At the GAM level, In₅AlP₄Sb₂ [P3m1, No. 156] (-1.5% uniaxial strain along [1-100]) shows a strain energy of 1.229 meV per atom and a uniaxial stress (tension positive) of -1.001 GPa. According to PET-MAD-S 1.6 (machine-learned potential), CsCuF₅ [C2/m, No. 12] (on the lattice of CsAgF5) has a frequency of the lowest Γ-point optical mode (negative values denote imaginary frequencies) of 55.50 1/cm. According to hybrid DFT (HSE06), AgZn4 [C2/m] has a volume of 15.5 Å³/atom. At the r2SCAN+rVV10 level, CdRh₂In [Fm3̄m, No. 225] shows a volume of 16.1 Å³/atom. At the DFT (r2SCAN) level, BaMoO₄ [Cmcm, No. 63] (remark: doubtful) shows a m_h* (harmonic average over directions) of 5.845 m_e. According to optB88-vdW, HfZrS2Se2 [Cm] (+3% uniaxial strain along [010]) has a strain energy of 7.761 meV per atom and a uniaxial stress (tension positive) of 3.395 GPa. At the DFT-PBEsol level, Zn₅Se₄Te [R3m, No. 160] shows a CBM effective mass of 0.08 m_e. According to OFR2, Hg₂SiGeP₄ [I4̄, No. 82] has a volume of 21.6 Å³/atom. At the LAK level, Fr₂MnI₆ [Fm3̄m, No. 225] (remark: doubtful: it includes the strain energy of another functional's geometry) shows a formation energy from the elements of -1.21 eV per atom. At the DFT (r2SCAN) level, V₅Ge [Cmmm, No. 65] (on the lattice of V5Sn) shows an avg. NN distance r_NN of 2.603 Å and a mean Ge-site bond distance (CN = 14) of 2.845 Å. According to DFT-PBEsol, In₃P₂As [Imm2, No. 44] has a formation energy from the elements of -0.20 eV per atom. At the PET-MAD-S 1.6+D3(BJ) (machine-learned potential) level, Li₂MgCdP₂ [P4̄m2, No. 115] shows an orientation-averaged phonon thermal conductivity at room temperature of 4.877 W/m-K, a κ_lat ⊥ c at room temperature of 5.368 W/m-K, a lattice thermal conductivity parallel to c (300 K) of 3.894 W/m-K and an isotopically pure lattice thermal conductivity κ_pure at room temperature, averaged over x, y and z of 4.996 W/m-K. According to r2SCAN-L, Y2Ru2Zn [Immm] (+3.6% shear strain between [010] and [100]) has a calculated VBM–CBM gap of 0.00 eV. According to HSEsol, Mg₃TaPd₄ [P4/mmm, No. 123] has a volume of 15.3 Å³/atom. According to DFT (r2SCAN), PbHg₃Te₄ [P4̄3m, No. 215] (remark: without LO-TO splitting) has a maximum zone-center phonon frequency (no LO-TO splitting) of 117 1/cm. According to SCAN, GeSi₂ [I4₁/amd, No. 141] has a formation energy from the elements of 0.01 eV per atom. According to DFT (LDA), Sc₂InAlN₄ [Pm, No. 6] (+0.5% biaxial strain in the (010) plane) has a calculated minimum direct energy gap of 2.083 eV. At the DFT (LDA) level, Ti2Zr3WC3 [P3m1] shows a density of states within about 0.2 eV of the Fermi energy of 0.822 states/eV per atom. At the DFT (LDA) level, V₂AlC MAX phase (-3% uniaxial strain along [11-20]) shows a volume of 11.3 Å³/atom. According to DFT (LDA), In4AlP5 [R3m] has a m_h* (harmonic average over directions) of 0.149 m_e. At the r2SCAN+D3(BJ) level, Sb₆S₃Se₂Te₄ [Cm, No. 8] shows a volume of 29.1 Å³/atom. At the vdW-DF3-opt2 level, Ca₂AsPS₆ [R3, No. 146] (+1% biaxial strain in the (0001) plane, other dimensions held) shows a calculated VBM–CBM gap of 2.12 eV. According to DFT-PBEsol, Ta₂WIr [Fm3̄m, No. 225] has an incompressibility of 280 GPa. According to revTPSS, Mg₂PbS₃ [P3̄m1, No. 164] has a volume of 20.4 Å³/atom. At the DFT (r2SCAN) level, Ag₃Cu [Pm3̄m, No. 221] shows a formation energy from the elements of 0.09 eV per atom. At the PET-MAD-S 1.6+D3(BJ) (machine-learned potential) level, In₂Ga₂S₃Se [P3m1, No. 156] (remark: without LO-TO splitting) shows a maximum zone-center phonon frequency (no LO-TO splitting) of 332 1/cm. At the rVV10 level, VNICl₃ [P1̄, No. 2] shows a volume of 25.8 Å³/atom. According to DFT (r2SCAN), CdHOBr [P6₃mc, No. 186] (+4.5% biaxial strain in the (0001) plane) has a frequency of the lowest Γ-point optical mode (negative values denote imaginary frequencies) of 39.26 1/cm, a relative permittivity ε_r (electronic contribution, averaged over directions) of 3.882, an isotropically averaged refractive index n(λ → ∞) of 1.970 and a refractive index difference n_e − n_o of -0.037. At the r2SCAN+D3(BJ) level, ZnGaAlS4 [I-4] shows a formation energy from the elements of -1.11 eV per atom. At the DFT (r2SCAN) level, TaSiSb [P4/nmm, No. 129] shows an intrinsic resistivity at 300 K of 28.9 μΩ-cm. According to DFT (r2SCAN), BaNi₃O₄ [Cmmm, No. 65] (on the lattice of BaCu3O4) has a magnetic moment per atom of 0.25 μB per atom. According to PET-OMat-S (machine-learned potential), In₂Al₃P₄As [R3m, No. 160] (on the lattice of In2Ga3P4As) (remark: without LO-TO splitting) has a maximum zone-center phonon frequency (no LO-TO splitting) of 428 1/cm.